Computed values

1. tetragonal Cs5AuO2Te [P4/mmm]: GW (G0W0 from HSE06) computed E_g (direct) 2.399 eV
2. trigonal ordered Mg0.75Hg0.25S0.5Te0.5 [P3m1]: LAK (remark: doubtful: it includes the strain energy of another functional's geometry) formation energy -0.9 eV/atom